{"compound": "α-cristobalite SiO₂(101) with 4.9 F atoms per nm²", "system": "reaction Si* + F* + HBr(g) → SiBr* + HF(g) at a top Si atom (originally bonded to 3 O and 1 F), cell area 1.63 nm²", "method": "ωB97M-V//r2SCAN+rVV10", "remark": "not checked against measurements", "reaction energy for uptake of the ligand [eV]": 0.57}
{"compound": "uncharged aqueous species [Si(C₆H₄NO₂)(OH)₃]", "system": "trigonal bipyramidal, singlet, ligand bound by 1 carboxyl O and 1 ring N; ligand, in any protonation state: picolinate", "method": "ωB97M-V/SMD//B3LYP-D4 with no outer waters", "net atomic charge of silicon from intrinsic atomic orbitals [e]": 1.88, "intrinsic atomic orbital charge on the picolinate ligand [e]": -0.33, "average IAO charge per hydroxide ligand [e]": -0.52, "IAO charge on the most positive H [e]": 0.415}
{"compound": "otherwise H-terminated Si(001)-(2×1)", "system": "reaction Si2H6(g) → Si2H5* + H* (dissociative adsorption) at the two atoms of one dimer (bare Si and bare Si), surface supercell of 2.36 nm²", "method": "RPBE//r2SCAN+rVV10", "remark": "not checked against measurements", "E_ads before reaction (negative = bound) [eV]": 0.15, "reaction energy relative to the separated reactants [eV]": -1.68}
{"compound": "gas-phase reaction Hf(NH2)3(NMe2) → Hf(NH2)2(NMe2) + NH2", "method": "r2SCAN-D4//PBE0-D3(BJ)", "remark": "not checked against measurements; a structure keeps a stray imaginary mode", "ΔH_diss(298 K) of the bond [kJ mol⁻¹]": 416.9}
{"compound": "bare a-InGaZnO₄ surface", "system": "C atom (bonded to 3 H and N; one of 8 alike) of intact adsorbed Zr(NMe2)4, 0.86 nm⁻² coverage", "method": "r2SCAN on r2SCAN+rVV10 geometries", "remark": "one small patch, and a learned potential made the glass; partly dissociated, with a bond stretched by over 18%", "Q_Bader of C (ground state) [e]": 0.44, "final-state Bader charge of C, including the core-hole charge [e]": -0.77, "increase in the adsorbate's Bader electron population with the core hole (an overestimate of the charge transfer)": 0.18, "CLS_max − CLS_min for C 1s over like atoms (initial state) [eV]": 0.66}
{"compound": "beta-Si₃N₄", "system": "Au in an interstitial position, net magnetization 1 μB (q = -2), 0 μB (q = -3)", "method": "HISS", "remark": "one charge is never the lowest (negative U); this method missed its lab check", "trap level Et − Ev (2-/3-) [eV]": 5.66, "trap depth Ec − Et (2-/3-) [eV]": 0.96}
{"compound": "SiO2 on Si(001) (model 2)", "system": "Si atom (bonded to 2 O at 1.61 to 1.62 Å and 2 Si at 2.42 to 2.45 Å; 0.6 Å from the defect's centre; 1.3 Å into the Si from the interface) at a regular Si-Si bond with added Cl (charge -1; 1.1 Å into the Si from the interface) in a stack", "method": "r2SCAN ΔSCF on HSE06 geometries", "remark": "atoms' shifts narrowly missed their lab check; one small model of the interface; the passivant doesn't stay bonded at the defect; the frozen core made Si's shifts 12% too large in test molecules", "defect-induced shift in the Si 2p binding energy of the same atom [eV]": -0.40}
{"compound": "CHNCH₂CH₂N* fragmentation step giving NCH₂CH₂N* + CH* on a NiAl(110) slab with an Al/Ni mixed termination", "method": "rev-vdW-DF2", "breaking C-N bond distance at the TS [angstrom]": 1.88, "imaginary frequency of the transition state (magnitude, rigid slab) [1/cm]": 416, "transition-state net Bader charge of the adsorbate [e]": -3.12, "ZPE correction to the forward barrier [eV]": -0.10}
{"compound": "MgO", "space_group": "Fm3̄m, No. 225", "system": "P-for-O substitution", "method": "r2SCAN with HSE06 band edges", "remark": "a further charge may be stable; this method missed its lab check", "highest stable charge state [e]": 5, "minimum stable charge state [e]": -1}
{"compound": "monoclinic HfO2", "space_group": "P21/c", "system": "Pd on Hf's site", "method": "hybrid DFT (HSE06)", "remark": "a further charge may be stable", "highest stable charge state [e]": 0.00, "minimum stable charge state [e]": -4}
{"compound": "Ti(OMe)4 adsorbed on fluorinated α-Al2O3(0001), with 15.3 bridging F per nm²", "system": "coverage 0.73 per nm², intact", "method": "RPBE-D3//r2SCAN+rVV10", "remark": "not checked against measurements; counts from the monomer, though the vapour can be largely dimers", "adsorption energy (negative if bound) [eV]": -0.53}
{"compound": "surface reaction C₂H₂(ads) + O(ads) → CHC(ads) + OH(ads) on Ir(111)", "method": "optB88-vdW//rev-vdW-DF2", "remark": "the same calculation in rev-vdW-DF2 missed its lab check", "Ea relative to separately adsorbed reactants [eV]": 1.75}
{"compound": "Mo(110)/bcc-Ta(110) (coincidence interface, interfacial solute: B)", "system": "Γ = 1/0.63 atoms/nm², 9:8 interface supercell, twisted by 19.5°, Ta lattice strained 1.1% and 1.1%", "method": "DFT (r2SCAN)", "remark": "not checked against measurements; an idealized interface, with no sites tried inside the Ta; an atom of the conductor has entered the other material", "free-surface segregation energy from an interstitial site in bulk Mo (negative if bound) (solute on the Ta fracture surface) [eV]": -3.22}
{"compound": "dissociation step H₂(a) → 2 H(a) over Mo(110) with an adlayer of 4.5 N(CH₃)₂ per nm²", "system": "A = 1.12 nm²", "method": "rev-vdW-DF2", "remark": "not checked against measurements; it may split as it lands", "reaction energy with each species adsorbed separately [eV]": -1.36}
{"compound": "a free-standing (101) film of 10 cation layers cut from polar orthorhombic (Pca21) ZrO2", "system": "polar axis c, bare, faces named by its polarization as cut", "method": "r2SCAN+rVV10", "remark": "not checked against measurements; the film left that phase as it relaxed, and what it became depends on the search", "ECoN in cation layer 1 (numbered from the positive face of the polarization)": 5.2, "ECoN in cation layer 2 (numbered from the positive face of the polarization)": 6.6, "ECoN in cation layer 3 (numbered from the positive face of the polarization)": 6.8, "ECoN in cation layer 4 (numbered from the positive face of the polarization)": 6.8, "ECoN in cation layer 5 (numbered from the positive face of the polarization)": 6.8, "ECoN in cation layer 6 (numbered from the positive face of the polarization)": 6.8}
{"compound": "reaction TaCp(CO)* → Ta(CO)* + (Cp)* on N-terminated ε-TaN(10-11)", "method": "r2SCAN+rVV10//rev-vdW-DF2", "remark": "the same calculation in rev-vdW-DF2 missed its lab check; no saddle, and the path may rise further", "top of the proposed energy profile, referenced to the adsorbed reactant [eV]": 1.59}